compound; case; theory; remark; result
hydroxylated monoclinic HfO₂(-111) surface (2.3 terminal OH/nm², 2.3 bridging OH/nm²); C atom (bonded to 3 H and Hf) of intact adsorbed HfCp2Me2, coverage 0.76 per nm²; r²SCAN ΔSCF on r²SCAN+rVV10 geometries; not checked against measurements; "core-level C 1s binding-energy shift (relative to C bonded to 3 H and Hf in gaseous HfCp2Me2) -0.13 eV; initial-state part of the C 1s shift (relative to C bonded to 3 H and Hf in gaseous HfCp2Me2) 1.07 eV; final-state (screening) part of the C 1s shift (relative to C bonded to 3 H and Hf in gaseous HfCp2Me2) -1.20 eV"
β-Si₃N₄ (0001) surface without adsorbates; "C atom (bonded to 3 H and Si; one of 3 alike) of intact adsorbed SiMe4, coverage 0.67 per nm²"; PBEsol ΔSCF on r²SCAN+rVV10 geometries; "not checked against measurements; the surface is metastable, as it has a lower form; at best metastable, as a reacted form is lower"; core-level C 1s binding-energy shift (relative to C bonded to 3 H and Si in gaseous SiMe4) 0.41 eV
bare Rh(111) slab; "C atom (in C2H6Al; bonded to 3 H and Al, and to Rh of the surface) of the adsorbed product of the step AlMe3 → AlMe2* + Me*, coverage 1.01 per nm²"; PBEsol ΔSCF on r²SCAN+rVV10 geometries; "not checked against measurements; the product may have lower forms"; vacuum-referenced C 1s BE shift (adsorbate-free substrate's work function added) from the vapor-phase AlMe3 value for C with bonds to 3 H and Al -0.62 eV
clean Si₀.₅Ge₀.₅(100)-p(2×2) with buckled dimers; "C atom (in C2H6N; bonded to 3 H and N; one of 2 alike) of reacted Sn(NMe2)4 (split into C6H18N3Sn (on Ge and Si) and C2H6N (on Si)), coverage 0.82 per nm²"; PBEsol ΔSCF on r²SCAN+rVV10 geometries; "not checked against measurements; one random arrangement of the alloy; other products may be lower"; C 1s XPS peak shift in binding energy, referenced to the C site bonded to 3 H and N in the gas-phase TDMASn precursor -0.68 eV
α-cristobalite SiO₂(101) slab with single (Q3) silanols at a coverage of 4.9 nm⁻²; "C atom (in C8H20HfN2; bonded to 3 H and C; one of 4 alike) of the adsorbed product of the step O-Hf(NEt2)3* + H → O-Hf(NEt2)2* + HNEt2 (earlier: Hf(NEt2)4 binds at O-H and loses NEt2 as HNEt2), coverage 0.61 per nm²"; HSE06 ΔSCF on r²SCAN+rVV10 geometries; "not checked against measurements; the product may have lower forms"; core-level C 1s binding-energy shift (relative to C bonded to 3 H and C in gaseous Hf(NEt2)4) -0.07 eV
clean Ge(100)-p(2×2) surface with asymmetric dimers; "C atom (bonded to 3 H and N; one of 3 alike) of intact adsorbed NMe3, coverage 0.78 per nm²"; HSE06 ΔSCF on r²SCAN+rVV10 geometries; not checked against measurements; core-level C 1s binding-energy shift (relative to C bonded to 3 H and N in gaseous NMe3) -0.34 eV
fluorinated wurtzite ZnO(0001), with 5.6 bridging F per nm²; "C atom (in C3H9Si; bonded to 3 H and Si; one of 3 alike) of reacted SiMe3Cl (split into C3H9FSi (with F from the slab, with no bond to the surface) and Cl (on Zn)), coverage 0.92 per nm²"; PBEsol ΔSCF on r²SCAN+rVV10 geometries; "not checked against measurements; the slab has an unscreened polarization field; other products may be lower"; core-level shift (CLS) of C 1s relative to the C atom with 3 H and one Si as nearest neighbors in the free Me3SiCl molecule -0.32 eV